First-principles data

PET-MAD-S 1.6 (machine-learned potential) predicts that neutral Si on the Ge site (Si_{Ge}) (site 3 of 3) in Ge3Si5 [#160] (32-site supercell, μ_Si at the Si-rich limit) has a formation energy E_f of 0.0 eV. rev-vdW-DF2 gives a neutral missing Bi atom (v_{Bi}) in tetragonal bismuthyl bromide (24-atom simulation cell, with respect to the elemental phases) a formation energy E_f of 6.8 eV.